DFT results

* NaSr₂BiTe (P4/nmm, #129): r2SCAN+rVV10 magnetization M 0.0 Bohr magnetons per atom
* D03 TaW₃: r2SCAN+rVV10 atomic volume 16 Å^3/atom